{"compound": "PbSnGe3Si3", "space_group": "Pm", "method": "GGA-PBEsol", "energy of formation [eV/atom]": 0.19}
{"compound": "alpha-Ga2O3", "space_group": "R-3c", "system": "+3% biaxial strain in the (10-10) plane", "method": "optB88-vdW", "energy relative to the unstrained cell [meV/atom]": 17.79, "mean in-plane stress, positive in tension [GPa]": 8.885}
{"compound": "BiLaO2I2", "space_group": "P4mm", "method": "r²SCAN", "computed band gap [eV]": 1.89}
{"compound": "Ga5HfY2", "space_group": "I4mm", "method": "r²SCAN", "volume [Å³/atom]": 19.8}